Computed values

VNbS4 (space group Cmmm) | DFT-PBEsol | volume per atom 18.2 A^3/atom
Ta2O5 (space group I4/mmm) | DFT (LDA) | energy relative to the C2/m phase 172.2 meV per atom